Simulation summary

| Compound | Space group | Functional | Density of states at the Fermi level [per eV per atom] |
|---|---|---|---|
| CeRu4Sb12 | Im-3 | r2SCAN | 0.31 |